Simulation summary

| Compound | Symmetry | Case | Theory | Remark | Result |
|---|---|---|---|---|---|
| GeSi₆C | Amm2 | Sn_Si center (next to 1 C), 1 in 24 | r2SCAN meta-GGA | - | D(E) averaged from about 0.4 eV below to about 0.4 eV above EF 0.095 states/eV per atom |
| AuCu4 | Immm | - | r2SCAN meta-GGA | - | volume per atom 12.8 A^3/atom |
| Li₄Cs₄SeS₃ | Cm | - | DFT (PBEsol) | doubtful: it relaxed to a cell whose proportions differ from the given one's by over 8% | direction-averaged hole mass mh (harmonic mean) 1.271 m_0; formation energy referenced to the Cmcm phases of CsLiSe and CsLiS 0.876 meV atom⁻¹ |
| Ta₂SrBaN₂O₄ | Cm | - | r2SCAN meta-GGA | - | lowest photon energy hν with α ≥ 10 μm⁻¹ 2.301 eV; reflectance at 589 nm 23.49 %; n at 589 nm 2.826; optical constant k at λ = 589 nm 0.371; n at 193 nm 2.073; optical constant k at λ = 193 nm 1.077 |